Compound & Space group & System & Functional & Remark & Result \\
\hline
amorphous In-Ga-Zn oxide (In:Ga:Zn = 5:1:6) & - & O atom (neighbours In at 2.13 Å (which has 6 O), In at 2.17 Å (5 O), In at 2.18 Å (5 O), In at 2.23 Å (6 O)), defect-free, quenched sample 1, 1 eV broadening, energy scale calibrated to ZnO's measured peak & LAK with a full core hole on r2SCAN geometries & not checked against measurements; a learned potential made the glass & O K-edge XAS peak cross-section (1st of 2 peaks) 0.95 Mb; oxygen K-edge photoabsorption cross section at peak 2 of 2 0.89 Mb \\
hydroxylated monoclinic HfO2(-111), with 2.3 terminal OH and 2.3 bridging OH per nm² & - & Si atom (bonded to 3 Cl and Si, and to 2 O of the surface) of intact adsorbed Si2Cl6, coverage 0.76 per nm² & r2SCAN+rVV10 & partly dissociated, with a bond stretched by over 18%; at best metastable, as a reacted form is lower & shortest Si–Cl bond length 2.22 Å; longest Si-Cl bond distance 2.50 Å; Si–Si bond length 2.36 Å; shortest adsorbate–surface Si–O distance 1.72 Å; length of the longest bond from silicon to surface oxygen 1.74 Å; perpendicular height above the outermost heavy atom of the adsorbate-free substrate 0.6 Å \\
cubic Si & #227 & under uniaxial tension along [110], all other stress components relaxed & r²SCAN & - & lateral strain in the [001] direction at 30% elongation -18.1 %; lateral strain in the [001] direction at 31.2% elongation -19.0 %; lateral strain in the [001] direction at 32.5% elongation -22.8 % \\
O_i in a-In-Ga-O (In:Ga = 1:1) & - & site of a peroxide dumbbell at defect charge 0, one O lying 1.91 Å from Ga and 2.34 Å from In, its partner 2.13 and 2.28 Å from two In atoms & DD-PBE0 & a learned potential made the glass; not checked against measurements, and a related check on crystals missed; a single hole may be bound too weakly; one site in one model; includes a lasting rearrangement of the glass & effective correlation energy U -0.52 eV \\
an isolated pair of neutral Ru and Ag atoms & - & lowest electronic state found & scalar-relativistic r2SCAN & - & highest occupied molecular orbital energy at a separation of 0.8 Å -4.58 eV; highest occupied molecular orbital energy at a separation of 0.9 Å -4.78 eV; highest occupied molecular orbital energy at a separation of 1 Å -4.99 eV; highest occupied molecular orbital energy at a separation of 1.1 Å -5.08 eV; highest occupied molecular orbital energy at a separation of 1.2 Å -4.70 eV; highest occupied molecular orbital energy at a separation of 1.3 Å -4.35 eV \\
reaction Ru(C6H6)(chd)* → Ru(cyclo[CCHCHCHCHCH])(chd)* + H* on Ru(0001) precovered with 3.8 CO per nm² & - & 1.59 nm² cell, chd: 1,3-cyclohexadiene & harmonic transition-state theory on rev-vdW-DF2 & this method missed its lab check on clean surfaces' barriers; any barrier to entering the layer is left out & log10(reaction probability per collision from the gas) at 300 °C, site blocking by the layer ignored 0.0 \\
B_Co in CoSi(100) (Co/Si-terminated, site depth 0.9 Å) & - & B moves off-site on relaxation & r2SCAN+rVV10 on rescaled rev-vdW-DF2 geometries & the same calculation in rev-vdW-DF2 missed its lab check on pure metals; the slab may have a lower magnetic state & impurity segregation energy, E(this site) − E(same site type 4.3 Å deep) -1.19 eV \\
gas-phase reaction Hf(NHEt)(NMe2)3 → Hf(NH2)(NMe2)3 + C2H4 & - & - & ωB97M(2)//PBE0-D3(BJ) & not checked against measurements & Δ‡H at 298 K (one step) 276.3 kJ mol⁻¹ \\
cubic NiAl & #221 & vacancy-mediated Au diffusion, occupying the Ni lattice site, associated with a missing Ni atom & optB86b-vdW on r2SCAN geometries & not checked against measurements & vacancy–solute binding energy, positive for attraction 0.09 eV \\
gas-phase reaction Co(iPr-dad)2 → Co(iPr-dad) + iPr-dad & - & iPr-dad: 1,4-diisopropyl-1,4-diazabutadiene & r2SCAN+rVV10//PBE0-D3(BJ) & not checked against measurements; a ground state's spin is unsure & enthalpy change for the reaction at 298 K 339.3 kJ mol⁻¹ \\
the first transition state in the aqueous cleavage of the Ga-P bond of Ga(OH)2(H2O)-PH2 (a cluster model of GaP) by water & - & 3 further explicit waters, in pure water, hydrolysis; at this point: H transfer & B3LYP-D4/C-PCM & - & Ga–P(leaving group) distance 2.378 Å; unsigned wavenumber of the imaginary mode 1148 cm^-1 \\
cyclo[CH(SiH)CHCHCHCH](ad) → C5H5(ad) + SiH(ad) step on the Si termination of C49-TiSi2(021) (unit cell with a < c < b) & - & - & r2SCAN+rVV10//rev-vdW-DF2 & the same calculation in rev-vdW-DF2 missed its lab check & forward activation barrier from the adsorbed reactant 0.68 eV \\
OSG (SiCOH) with one methyl group per three Si atoms (modeled as Si30C10O55H30) & - & one NH3 molecule, static geometry at the minimum-energy site of one simulation cell, centre 2.63 Å from the closest atom of the guest-free glass, closest contact H···O = 2.51 Å & r2SCAN+rVV10 & the glass is a bond-switching model & 7th highest guest harmonic frequency in the frozen-host approximation 280 cm^-1; 8th highest guest harmonic frequency in the frozen-host approximation 240 cm^-1; 9th highest guest harmonic frequency in the frozen-host approximation 130 cm^-1; 10th highest guest harmonic frequency in the frozen-host approximation 120 cm^-1; 11th highest guest harmonic frequency in the frozen-host approximation 80 cm^-1 \\
the aqueous cleavage of the Si-O bond of Si(CH(CH3)2)(OH)2-OSiH3 (a cluster model of a low-k film or a silane's monolayer) by water (helped by H3PO4) & - & 3 further explicit waters, etchant at 1 mol/L, associative path & ωB97M-V/C-PCM//B3LYP-D4 & this method missed its lab check & reactant-complex free energy at 25 °C, referenced to the free reactants 11.1 kJ mol⁻¹; ΔG‡(TS1) vs. separated reactants (Si–O formation + H transfer, 25 °C) 111.1 kJ mol⁻¹; G(adduct intermediate) − G(separated reactants) at 25 °C 103.8 kJ mol⁻¹; G(product complex) − G(separated reactants) at 25 °C 57.7 kJ mol⁻¹ \\
breakdown of SiF(CH3)2 already adsorbed on molybdenum (110) into SiFCH3* and CH3* & - & - & harmonic transition-state theory on optB88-vdW//rev-vdW-DF2 & the same calculation in rev-vdW-DF2 missed its lab check on barriers & log₁₀ of the forward rate constant kf (s⁻¹) at 200 °C 7.3; log₁₀ of the forward rate constant kf (s⁻¹) at 300 °C 8.3; log₁₀ of the forward rate constant kf (s⁻¹) at 400 °C 9.0; log10 of the reverse rate constant in s⁻¹ at 300 °C, per site at unit coverages 6.4 \\
second TS in the Ge-Si bond-breaking reaction of the SiGe model cluster GeH(GeH3)2-SiH3 with OH⁻(aq) & - & 3 further explicit waters, etchant at 1 mol/L, direct path with no adduct; at this point: H transfer & B3LYP-D4/C-PCM & - & Ge–Si(leaving group) distance 4.125 Å; unsigned wavenumber of the imaginary mode 1218 cm^-1 \\
amorphous form of InGaZnO4 & - & O atom (bonded to 2 In, 1 Ga and 1 Zn; 3.06 Å from the defect) at an O vacancy (charge 0; the missing O was bonded to 1 In, 1 Ga and 2 Zn; nearest metals Ga at 1.5 Å, Zn at 1.7 Å, In at 2.3 Å, Zn at 2.6 Å and Zn at 3.3 Å) & r²SCAN & such values missed their lab check; a learned potential made the glass & ¹⁷O quadrupole coupling constant (C_Q) 2.71 MHz; quadrupolar asymmetry parameter ηQ 0.86 \\
interstitial H near the interface of amorphous HfO2 on amorphous InGaZnO4 & - & 1.0 Å into the amorphous InGaZnO4 from interface 1, bonded to 1 O at charge +1, bonded to 1 In + 1 Zn at charge -1 & HSE06 & one site in one model & net magnetic moment (spin only) in charge state +1 0.00 Bohr magnetons; shortest bond length of the H atom, to O, charge state +1 0.968 Å; IAO-based partial atomic charge on H at total charge +1 0.38 e \\
Si-terminated CrB-type YSi(110) with a flat, clean surface & - & cut with its top layer 0.60 Å above the next (Si) layer, primitive surface cell & LAK + Boltzmann transport & the same calculation in r2SCAN missed its lab check on pure metals & non-specularity 1 − p of electron scattering (0 if specular) 0.585; surface-scattering contribution to the resistivity–thickness product per surface, thick-film limit, averaged over current directions 17.51 μΩ cm nm; excess resistivity × film thickness per surface, thick-film limit, for current flow along [001] 1.44 μΩ cm nm; excess resistivity × film thickness per surface, thick-film limit, for current flow along [1-10] 33.63 μΩ cm nm; diffuse scattering fraction 1 - p before relaxation (0 for specular scattering) 0.582; dρ/d(1/t) per surface in the thick-film limit for specularity parameter p = 0 29.96 μΩ cm nm \\
a-In-Ga-O (cation ratio In:Ga = 1:2) & - & H on metal at an O vacancy holding two H (charge 0) & LAK on r2SCAN geometries & such values missed their lab check, which had only other elements; a learned potential made the glass; some sites include a lasting rearrangement of the glass & average absolute value of C_Q(²H) across 4 sites 0.072 MHz; unsigned quadrupolar coupling C_Q of the ²H nucleus, lowest value among 4 sites 0.029 MHz; ²H quadrupole coupling e²qQ/h (C_Q), largest magnitude among 4 sites 0.101 MHz; ²H NQCC (C_Q) magnitude scatter (1σ, N = 4 sites) 0.031 MHz \\
orthorhombic IrF6 & - & - & r2SCAN+rVV10//rev-vdW-DF2 & open d shells are described poorly without a U; only collinear orders in a small cell were searched & total magnetic moment per formula unit 0.00 Bohr magnetons; maximum local magnetic moment 1.71 Bohr magnetons \\
the gas-phase reaction Mg(OEt)2 → Mg(OH)(OEt) + C2H4 & - & - & transition-state theory on ωB97M-V//PBE0-D3(BJ) & not checked against measurements & log10 k∞ (s⁻¹) at 200 °C -15.3; log10 k∞ (s⁻¹) at 300 °C -10.2; log10 k∞ (s⁻¹) at 400 °C -6.6 \\
hcp Ti & - & Sn at a substitutional site & PBEsol & this method missed its lab check & relaxation volume ΔV_rel 3.6 Å^3; slope of the defect formation energy versus biaxial strain in the (001) plane (tensile positive) -2 meV/%; strain derivative of the defect formation energy under uniaxial tension along [100] -1 meV/% \\
the gas-phase ion-pair formation e⁻ + GaFBr → GaF⁺ + Br⁻ + e⁻ & - & - & B2GP-PLYP-D3(BJ)//ωB97X-D3(BJ) & not checked against measurements & thermodynamic threshold (T = 0 K) 8.63 eV \\
a-In-Zn-O (cation ratio In:Zn = 1:3) & - & Zn atom (neighbours O at 1.85, 1.90 and 1.91 Å; nearest metal Zn at 3.04 Å; 2.46 Å from the defect) at an O vacancy (charge +2; the missing O was bonded to 2 In and 2 Zn; nearest metals In at 2.2 Å, Zn at 2.5 Å, Zn at 2.5 Å, In at 2.7 Å and In at 3.2 Å) & HSE06 ΔSCF on r2SCAN geometries & not checked against measurements; a learned potential made the glass; without the cell's charged background, about 0.2 eV higher per unit of positive charge & Zn 2p core-level shift (CLS) from the mean Zn binding energy in the pristine film 0.63 eV \\
second transition state in the aqueous cleavage of the Si-N bond of SiF-NH at a corner of the cage Si4(NH)6, whose other corners bear H (a cluster model of silicon nitride) by OH⁻ & - & 3 further explicit waters, etchant at 1 mol/L, associative path; at this point: H transfer & B3LYP-D4/C-PCM & - & Si–N(leaving group) distance 1.934 Å; unsigned wavenumber of the imaginary mode 1102 cm^-1 \\
L12 VRh3 & - & - & r²SCAN & not checked against measurements & Drude plasma frequency squared, (ħω_p,D)² 31.9 eV² \\
fragmentation of gaseous IrO2H2⁺ to Ir(O)H2⁺ and a neutral O atom & - & - & ωB97M-V//ωB97X-D3(BJ) & not checked against measurements; unsure, as CCSD(T) disagrees & dissociation energy D_0 4.31 eV \\
4H-SiC & #186 & complex of a F-for-C substitution and a P-for-C substitution, polytype 4H, defect charge 0, local symmetry C1 & r²SCAN & the structure may be metastable in r2SCAN & F-Si bond distance at the defect site 1.597 Å; total spin moment m_spin 0 Bohr magnetons \\
gas-phase dissociation SeMe(SiH3) → SeMe + SiH3 & - & - & CCSD(T)//ωB97X-D3(BJ) & not checked against measurements & ΔE_diss(0 K) 3.10 eV \\
CH3CHCHC(CH3)O/Al3Sc(111) with mixed Al/Sc termination & - & - & optB88-vdW//rev-vdW-DF2 & the same calculation in rev-vdW-DF2 missed its lab check on binding energies & adsorption free energy in the harmonic approximation at 200 °C and 10 Pa -0.85 eV; adsorption free energy in the harmonic approximation at 300 °C and 10 Pa -0.55 eV; adsorption free energy in the harmonic approximation at 400 °C and 10 Pa -0.26 eV \\
CH3NHCHC adsorbate on Ni(111) & - & - & r2SCAN+rVV10//rev-vdW-DF2 & the same calculation in rev-vdW-DF2 missed its lab check & E_form (ref. CH4(g), NH3(g), H2(g)) 3.23 eV \\